Within PBEsol + Boltzmann transport with a constant relaxation time, orthorhombic IrLuSi in Pnma (r2SCAN-optimized geometry with lattice parameters b < a < c) (remark: the same calculation in r2SCAN missed its lab check on Hall coefficients for a constant mean free path; the mean Hall coefficient's sign depends on the scattering that is assumed) is found to have a weak-field ordinary Hall coefficient at 295 K with the magnetic field along the a axis of 3.59 ×10⁻¹⁰ m³/C, a low-field ordinary Hall constant at 295 K for a field applied along the b direction (positive if hole-like) of 1.03 ×10⁻¹⁰ m³/C, a low-field ordinary Hall coeff. (295 K, B ∥ c, n-type negative) of -3.31 ×10⁻¹⁰ m³/C and a direction-averaged ordinary low-field Hall coefficient R_H at 295 K (negative for electrons) of 0.437 ×10⁻¹⁰ m³/C.
Ti3SiC2 in P63/mmc (r2SCAN structure) was studied in HSE06 + Boltzmann transport with a constant mean free path (remark: the same calculation in r2SCAN missed its lab check), where its weak-field ordinary Hall coefficient at 295 K with the magnetic field along the a axis equals -2.79 ×10⁻¹⁰ m³/C, its low-field ordinary Hall coeff. (295 K, B ∥ c, n-type negative) equals 1.30 ×10⁻¹⁰ m³/C and its direction-averaged ordinary low-field Hall coefficient R_H at 295 K (negative for electrons) equals -1.42 ×10⁻¹⁰ m³/C.
tetragonal PdTeI in P42/mmc (cell and coordinates from the r²SCAN meta-GGA) was studied in HSE06 + Boltzmann transport with a constant mean free path (remark: the same calculation in r2SCAN missed its lab check; without dispersion, so weakly bound layers or chains may lie too far apart; so anisotropic that a polycrystal's value can lie far from the mean; numerically unsure, as it hardly conducts in one direction), where its weak-field ordinary Hall coefficient at 295 K with the magnetic field along the a axis equals -4.77 ×10⁻¹⁰ m³/C, its low-field ordinary Hall coeff. (295 K, B ∥ c, n-type negative) equals -415 ×10⁻¹⁰ m³/C and its direction-averaged ordinary low-field Hall coefficient R_H at 295 K (negative for electrons) equals -142 ×10⁻¹⁰ m³/C.
SrIn4 in I4/mmm (r2SCAN structure) was studied in HSE06 + Boltzmann transport with a constant mean free path (remark: the same calculation in r2SCAN missed its lab check; so anisotropic that a polycrystal's value can lie far from the mean), where its weak-field ordinary Hall coefficient at 295 K with the magnetic field along the a axis equals 4.38 ×10⁻¹⁰ m³/C, its low-field ordinary Hall coeff. (295 K, B ∥ c, n-type negative) equals 13.0 ×10⁻¹⁰ m³/C and its direction-averaged ordinary low-field Hall coefficient R_H at 295 K (negative for electrons) equals 7.25 ×10⁻¹⁰ m³/C.
Within HSE06 + Boltzmann transport with a constant mean free path, trigonal LaGeI in P-3m1 (cell and coordinates from the r²SCAN meta-GGA) (remark: the same calculation in r2SCAN missed its lab check; without dispersion, so weakly bound layers or chains may lie too far apart; so anisotropic that a polycrystal's value can lie far from the mean; numerically unsure, as it hardly conducts in one direction) is found to have a weak-field ordinary Hall coefficient at 295 K with the magnetic field along the a axis of -17.7 ×10⁻¹⁰ m³/C, a low-field ordinary Hall coeff. (295 K, B ∥ c, n-type negative) of -16.1 ×10⁻¹⁰ m³/C and a direction-averaged ordinary low-field Hall coefficient R_H at 295 K (negative for electrons) of -17.2 ×10⁻¹⁰ m³/C.
cubic PbLa3C in Pm-3m (cell and coordinates from the r²SCAN meta-GGA) was studied in r²SCAN + SOC + Boltzmann transport with a constant mean free path (remark: the same calculation in r2SCAN missed its lab check), where its normal Hall coefficient at 295 K (low field, negative for n-type conduction) equals -7.25 ×10⁻¹⁰ m³/C.
Within r²SCAN + Boltzmann transport with a constant relaxation time, hexagonal AlNiLu in P-62m (cell and coordinates from the r²SCAN meta-GGA) (remark: this method missed its lab check on Hall coefficients for a constant mean free path; a component's sign depends on the scattering that is assumed; so anisotropic that a polycrystal's value can lie far from the mean) is found to have a weak-field ordinary Hall coefficient at 295 K with the magnetic field along the a axis of 2.30 ×10⁻¹⁰ m³/C, a low-field ordinary Hall coeff. (295 K, B ∥ c, n-type negative) of 0.405 ×10⁻¹⁰ m³/C and a direction-averaged ordinary low-field Hall coefficient R_H at 295 K (negative for electrons) of 1.67 ×10⁻¹⁰ m³/C.
Within LAK + Boltzmann transport with a constant mean free path, tetragonal InNi2Y2 in P4/mbm (cell and coordinates from the r²SCAN meta-GGA) (remark: the same calculation in r2SCAN missed its lab check; a component's sign depends on the scattering that is assumed) is found to have a weak-field ordinary Hall coefficient at 295 K with the magnetic field along the a axis of 0.651 ×10⁻¹⁰ m³/C, a low-field ordinary Hall coeff. (295 K, B ∥ c, n-type negative) of -2.78 ×10⁻¹⁰ m³/C and a direction-averaged ordinary low-field Hall coefficient R_H at 295 K (negative for electrons) of -0.492 ×10⁻¹⁰ m³/C.
Within LAK + Boltzmann transport with a constant mean free path, L21 InAu2Lu (cell and coordinates from the r²SCAN meta-GGA) (remark: the same calculation in r2SCAN missed its lab check; the mean Hall coefficient's sign depends on the scattering that is assumed) is found to have a normal Hall coefficient at 295 K (low field, negative for n-type conduction) of 0.943 ×10⁻¹⁰ m³/C.
Within LAK + Boltzmann transport with a constant relaxation time, orthorhombic Ni3La2 in Cmce (structure optimized with r2SCAN, axes chosen so that b > c > a) (remark: the same calculation in r2SCAN missed its lab check on Hall coefficients for a constant mean free path; the mean Hall coefficient's sign depends on the scattering that is assumed) is found to have a weak-field ordinary Hall coefficient at 295 K with the magnetic field along the a axis of 1.11 ×10⁻¹⁰ m³/C, a low-field ordinary Hall constant at 295 K for a field applied along the b direction (positive if hole-like) of 3.76 ×10⁻¹⁰ m³/C, a low-field ordinary Hall coeff. (295 K, B ∥ c, n-type negative) of -1.88 ×10⁻¹⁰ m³/C and a direction-averaged ordinary low-field Hall coefficient R_H at 295 K (negative for electrons) of 1.00 ×10⁻¹⁰ m³/C.
Within HSE06 + Boltzmann transport with a constant mean free path, orthorhombic Ir3La2Ge5 in Ibam (r²SCAN geometry, c < a < b setting) (remark: the same calculation in r2SCAN missed its lab check) is found to have a weak-field ordinary Hall coefficient at 295 K with the magnetic field along the a axis of 3.34 ×10⁻¹⁰ m³/C, a low-field ordinary Hall constant at 295 K for a field applied along the b direction (positive if hole-like) of -8.42 ×10⁻¹⁰ m³/C, a low-field ordinary Hall coeff. (295 K, B ∥ c, n-type negative) of 10.8 ×10⁻¹⁰ m³/C and a direction-averaged ordinary low-field Hall coefficient R_H at 295 K (negative for electrons) of 1.92 ×10⁻¹⁰ m³/C.
LaRu2Si2 in I4/mmm (r2SCAN structure) was studied in PBEsol + Boltzmann transport with a constant mean free path (remark: the same calculation in r2SCAN missed its lab check; so anisotropic that a polycrystal's value can lie far from the mean), where its weak-field ordinary Hall coefficient at 295 K with the magnetic field along the a axis equals 2.13 ×10⁻¹⁰ m³/C, its low-field ordinary Hall coeff. (295 K, B ∥ c, n-type negative) equals 3.98 ×10⁻¹⁰ m³/C and its direction-averaged ordinary low-field Hall coefficient R_H at 295 K (negative for electrons) equals 2.75 ×10⁻¹⁰ m³/C.
L12 LaSn3 in Pm-3m (r2SCAN structure) was studied in r²SCAN + Boltzmann transport with a constant relaxation time (remark: this method missed its lab check on Hall coefficients for a constant mean free path), where its normal Hall coefficient at 295 K (low field, negative for n-type conduction) equals -0.585 ×10⁻¹⁰ m³/C.
Within r²SCAN + SOC + Boltzmann transport with a constant relaxation time, tetragonal W2N (ditungsten nitride) in I41/amd (cell and coordinates from the r²SCAN meta-GGA) (remark: the same calculation in r2SCAN missed its lab check on Hall coefficients for a constant mean free path; the lattice has imaginary phonons at 295 K in one or more functionals) is found to have a weak-field ordinary Hall coefficient at 295 K with the magnetic field along the a axis of -2.11 ×10⁻¹⁰ m³/C, a low-field ordinary Hall coeff. (295 K, B ∥ c, n-type negative) of -1.81 ×10⁻¹⁰ m³/C and a direction-averaged ordinary low-field Hall coefficient R_H at 295 K (negative for electrons) of -2.01 ×10⁻¹⁰ m³/C.
Within r²SCAN + Boltzmann transport with a constant relaxation time, Y3Pd4 in R-3 (r2SCAN structure) (remark: this method missed its lab check on Hall coefficients for a constant mean free path; the mean Hall coefficient's sign depends on the scattering that is assumed) is found to have a weak-field ordinary Hall coefficient at 295 K with the magnetic field along the a axis of -1.72 ×10⁻¹⁰ m³/C, a low-field ordinary Hall coeff. (295 K, B ∥ c, n-type negative) of 0.723 ×10⁻¹⁰ m³/C and a direction-averaged ordinary low-field Hall coefficient R_H at 295 K (negative for electrons) of -0.903 ×10⁻¹⁰ m³/C.
orthorhombic CuCa2 in Pnma (r2SCAN-optimized geometry with lattice parameters b < a < c) was studied in PBEsol + Boltzmann transport with a constant relaxation time (remark: the same calculation in r2SCAN missed its lab check on Hall coefficients for a constant mean free path; without dispersion, so weakly bound layers or chains may lie too far apart), where its weak-field ordinary Hall coefficient at 295 K with the magnetic field along the a axis equals 0.371 ×10⁻¹⁰ m³/C, its low-field ordinary Hall constant at 295 K for a field applied along the b direction (positive if hole-like) equals 0.720 ×10⁻¹⁰ m³/C, its low-field ordinary Hall coeff. (295 K, B ∥ c, n-type negative) equals 4.16 ×10⁻¹⁰ m³/C and its direction-averaged ordinary low-field Hall coefficient R_H at 295 K (negative for electrons) equals 1.75 ×10⁻¹⁰ m³/C.
Within HSE06 + Boltzmann transport with a constant relaxation time, hexagonal Bi2Tl in P6/mmm (cell and coordinates from the r²SCAN meta-GGA) (remark: the same calculation in r2SCAN missed its lab check on Hall coefficients for a constant mean free path; without dispersion, so weakly bound layers or chains may lie too far apart; the lattice has imaginary phonons at 295 K in one or more functionals; a component's sign depends on the scattering that is assumed) is found to have a weak-field ordinary Hall coefficient at 295 K with the magnetic field along the a axis of 0.127 ×10⁻¹⁰ m³/C, a low-field ordinary Hall coeff. (295 K, B ∥ c, n-type negative) of -2.26 ×10⁻¹⁰ m³/C and a direction-averaged ordinary low-field Hall coefficient R_H at 295 K (negative for electrons) of -0.668 ×10⁻¹⁰ m³/C.
rhombohedral Al9Sr5 in R-3m (cell and coordinates from the r²SCAN meta-GGA) was studied in r²SCAN + Boltzmann transport with a constant mean free path (remark: this method missed its lab check; so anisotropic that a polycrystal's value can lie far from the mean), where its weak-field ordinary Hall coefficient at 295 K with the magnetic field along the a axis equals 6.21 ×10⁻¹⁰ m³/C, its low-field ordinary Hall coeff. (295 K, B ∥ c, n-type negative) equals 3.18 ×10⁻¹⁰ m³/C and its direction-averaged ordinary low-field Hall coefficient R_H at 295 K (negative for electrons) equals 5.20 ×10⁻¹⁰ m³/C.
orthorhombic BiBa2Sb2 in Immm (r2SCAN-relaxed structure, a < b < c) was studied in r²SCAN + Boltzmann transport with a constant mean free path (remark: this method missed its lab check; without dispersion, so weakly bound layers or chains may lie too far apart; a component's sign depends on the scattering that is assumed; so anisotropic that a polycrystal's value can lie far from the mean), where its weak-field ordinary Hall coefficient at 295 K with the magnetic field along the a axis equals 2.20 ×10⁻¹⁰ m³/C, its low-field ordinary Hall constant at 295 K for a field applied along the b direction (positive if hole-like) equals 30.3 ×10⁻¹⁰ m³/C, its low-field ordinary Hall coeff. (295 K, B ∥ c, n-type negative) equals 8.92 ×10⁻¹⁰ m³/C and its direction-averaged ordinary low-field Hall coefficient R_H at 295 K (negative for electrons) equals 13.8 ×10⁻¹⁰ m³/C.
hexagonal Ta9Ni2S6 in P-62m (cell and coordinates from the r²SCAN meta-GGA) was studied in PBEsol + Boltzmann transport with a constant relaxation time (remark: the same calculation in r2SCAN missed its lab check on Hall coefficients for a constant mean free path; so anisotropic that a polycrystal's value can lie far from the mean), where its weak-field ordinary Hall coefficient at 295 K with the magnetic field along the a axis equals 0.397 ×10⁻¹⁰ m³/C, its low-field ordinary Hall coeff. (295 K, B ∥ c, n-type negative) equals 35.4 ×10⁻¹⁰ m³/C and its direction-averaged ordinary low-field Hall coefficient R_H at 295 K (negative for electrons) equals 12.1 ×10⁻¹⁰ m³/C.
Sc2RuSi2 in C2/m (r2SCAN structure, axes b < c < a) was studied in PBEsol + Boltzmann transport with a constant relaxation time (remark: the same calculation in r2SCAN missed its lab check on Hall coefficients for a constant mean free path; a component's sign depends on the scattering that is assumed; so anisotropic that a polycrystal's value can lie far from the mean), where its direction-averaged ordinary low-field Hall coefficient R_H at 295 K (negative for electrons) equals 5.44 ×10⁻¹⁰ m³/C.
cubic Al2PdLi in Fm-3m (cell and coordinates from the r²SCAN meta-GGA) was studied in r²SCAN + Boltzmann transport with a constant mean free path (remark: this method missed its lab check), where its normal Hall coefficient at 295 K (low field, negative for n-type conduction) equals 2.31 ×10⁻¹⁰ m³/C.
Within r²SCAN + SOC + Boltzmann transport with a constant relaxation time, Rb3Au7 in Cmmm (r2SCAN structure, axes a < c < b) (remark: the same calculation in r2SCAN missed its lab check on Hall coefficients for a constant mean free path; a component's sign depends on the scattering that is assumed; so anisotropic that a polycrystal's value can lie far from the mean) is found to have a weak-field ordinary Hall coefficient at 295 K with the magnetic field along the a axis of -4.91 ×10⁻¹⁰ m³/C, a low-field ordinary Hall constant at 295 K for a field applied along the b direction (positive if hole-like) of -0.816 ×10⁻¹⁰ m³/C, a low-field ordinary Hall coeff. (295 K, B ∥ c, n-type negative) of 10.3 ×10⁻¹⁰ m³/C and a direction-averaged ordinary low-field Hall coefficient R_H at 295 K (negative for electrons) of 1.53 ×10⁻¹⁰ m³/C.
tetragonal Al2Ru2LaB in P4/mmm (cell and coordinates from the r²SCAN meta-GGA) was studied in PBEsol + Boltzmann transport with a constant relaxation time (remark: the same calculation in r2SCAN missed its lab check on Hall coefficients for a constant mean free path), where its weak-field ordinary Hall coefficient at 295 K with the magnetic field along the a axis equals 7.87 ×10⁻¹⁰ m³/C, its low-field ordinary Hall coeff. (295 K, B ∥ c, n-type negative) equals 2.09 ×10⁻¹⁰ m³/C and its direction-averaged ordinary low-field Hall coefficient R_H at 295 K (negative for electrons) equals 5.94 ×10⁻¹⁰ m³/C.